With hybrid DFT (HSE06), we obtain for Ga2AlP3HCl (space group C2/m) a theoretical least direct gap of 2.49 eV and a theoretical band gap with spin-orbit coupling of 2.30 eV.

With hybrid DFT (HSE06), we obtain for WSi2P2 (space group P63/mmc) a theoretical least direct gap of 0.68 eV and a theoretical band gap with spin-orbit coupling of 0.38 eV.

With hybrid DFT (HSE06), we obtain for MgGaAlSnN4 (space group I-4) a theoretical least direct gap of 2.90 eV.

With hybrid DFT (HSE06), we obtain for Na2Si4O9 (space group P6_3/m) a theoretical least direct gap of 6.53 eV.

With PBE0, we obtain for Ga3F8 (space group C2/c) a theoretical least direct gap of 4.55 eV, a density of 4.33 g/cm³ and an energy above competing phases of 24 meV/atom.

With hybrid DFT (HSE06), we obtain for BiNb3O10 (space group P-1) a theoretical least direct gap of 2.46 eV.

With hybrid DFT (HSE06), we obtain for HfV(PO4)3 (space group R-3) a theoretical least direct gap of 2.91 eV.

Calculations on SnB4O7 (space group Pmn2_1) with hybrid DFT (HSE06) yield a theoretical least direct gap of 5.42 eV, a theoretical band gap with spin-orbit coupling of 4.73 eV, a density of 4.45 g/cm³ and an energy above competing phases of 10 meV/atom. Measurements on it find a density of 4.44 g/cm³ (β, calculated from X-ray cell).